DFT results

- GaInSeTe (P42/mcm): GGA-PBEsol E − E(Ima2 ordering) 1.645 meV/atom